Simulation summary

| Formula | Space group | Functional | Lowest optical phonon at the zone centre (negative if imaginary) [cm⁻¹] |
|---|---|---|---|
| LaYAl2O6 | R32 | SevenNet-l3i5 (machine-learned potential) | -86.20 |